Computed values

With r²SCAN+rVV10, we obtain for the (111) surface of Ti3Sn [Pm-3m] a surface energy γ of 1.7 J m⁻². With r²SCAN, we obtain for the (011) face of NaCuZrS3 [Cmcm, orthorhombic] a surface energy γ of 0.5 J m⁻². Calculations on the (010) face of TiNb5 [Cmmm, orthorhombic] with r²SCAN yield a surface energy γ of 2.2 J m⁻². With r²SCAN, we obtain for the (100) face of Mn3Zn11 [Cmmm, orthorhombic] a surface energy γ of 1.2 J m⁻². Calculations on the (112) face of HfVSi [P4/nmm, tetragonal] with r²SCAN yield a surface energy γ of 2.6 J m⁻². With r²SCAN, we obtain for the (010) face of K3PS4 (potassium tetrathiophosphate) [Pnma, orthorhombic] a surface energy γ of 0.2 J m⁻². With r²SCAN, we obtain for the (01-12) face of Ag3Mg2SbO6 [R-3c, rhombohedral] a surface energy γ of 1.2 J m⁻². Calculations on the (210) face of Heusler Co2MnSb [Fm-3m, cubic] with r²SCAN yield a surface energy γ of 1.8 J m⁻². Calculations on the (10-10) face of CaZn5 [P6/mmm, hexagonal] with r²SCAN yield a surface energy γ of 1.0 J m⁻². With r²SCAN, we obtain for the (100) face of Mg2TeO5 [Cmcm, orthorhombic] a surface energy γ of 0.9 J m⁻². With r²SCAN+rVV10, we obtain for the (001) face of cotunnite-type strontium hydride [Pnma, orthorhombic] a surface energy γ of 0.7 J m⁻². With r²SCAN+rVV10, we obtain for the (10-2) face of SbTeSe3 [P21/m, monoclinic] (remark: perhaps lowered by a distortion) a surface energy γ of 0.2 J m⁻². With r²SCAN+rVV10, we obtain for the (102) surface of AgCu2SbTe4 [I-42m] a surface energy γ of 0.4 J m⁻². Calculations on the (001) face of Li3YMg4 [P4/mmm, tetragonal] with r²SCAN yield a surface energy γ of 0.7 J m⁻². Calculations on the (321) surface of La2Rh3Bi2 [I213] with r²SCAN+rVV10 yield a surface energy γ of 1.0 J m⁻². Calculations on the (10-10) face of Ti5BSb3 [P63/mcm, hexagonal] with r²SCAN yield a surface energy γ of 1.1 J m⁻². Calculations on the (100) face of Ta2Co6B [Fm-3m, cubic] with r²SCAN yield a surface energy γ of 2.9 J m⁻². With r²SCAN, we obtain for the (301) face of Ru4Rh5 [I4/mmm, tetragonal] a surface energy γ of 2.5 J m⁻². Calculations on the (10-14) face of Zr2TaC [R-3m, rhombohedral] with r²SCAN yield a surface energy γ of 1.5 J m⁻². Calculations on the (10-13) face of CrN2 (chromium dinitride) [P63/mmc, hexagonal] (spin-restricted) with r²SCAN yield a surface energy γ of 2.7 J m⁻². With r²SCAN, we obtain for the (10-11) face of Zn2TiON2 [P63mc, hexagonal] (remark: may be polar) a surface energy γ of 1.8 J m⁻². Calculations on the (11-1) face of ordered Sc0.25Al0.75N [Cm, monoclinic] with r²SCAN yield a surface energy γ of 1.9 J m⁻². With r²SCAN+rVV10, we obtain for the (113) surface of AlSb2Te [P4/mmm] a surface energy γ of 0.3 J m⁻². With r²SCAN, we obtain for the (110) face of Mg2PtSi2 [C2/m, monoclinic] a surface energy γ of 1.1 J m⁻². With r²SCAN, we obtain for the (10-10) surface of Sc3TaN4 [P63/mmc] a surface energy γ of 2.0 J m⁻². Calculations on the (31-1) surface of Sr2OsTaO6 [C2/m] with r²SCAN yield a surface energy γ of 1.4 J m⁻². Calculations on the (10-1) face of Cd2FeSbO6 [P21/c, monoclinic] with r²SCAN yield a surface energy γ of 1.2 J m⁻². Calculations on the (001) face of TaNiP2 [Pnma, orthorhombic] (spin-restricted) with r²SCAN yield a surface energy γ of 1.5 J m⁻². With r²SCAN, we obtain for the (10-1) surface of MnPdO4 [P21/c] a surface energy γ of 1.5 J m⁻². With r²SCAN, we obtain for the (310) face of Fe8Si [C2/m, monoclinic] a surface energy γ of 2.5 J m⁻². Calculations on the (101) face of Ga4GeSb2Te [I-42m, tetragonal] with r²SCAN yield a surface energy γ of 0.6 J m⁻². With r²SCAN, we obtain for the (100) face of Sm2Pd2In [P4/mbm, tetragonal] a surface energy γ of 1.2 J m⁻².